Simulation summary

Crystal & Space group & System & Theory & Lowest optical phonon at the zone centre (negative if imaginary) [cm⁻¹] \\
\hline
HfS2 & - & sheet, +3% biaxial strain in its plane & PET-OMat-S (machine-learned potential) & 113.0 \\
tetragonal iridium dioxide (IrO$_{2}$) & P4$_{2}$/mnm, no. 136 & uniaxial strain ε = -3% along [110] & PET-OMat-S (machine-learned potential) & 166.1 \\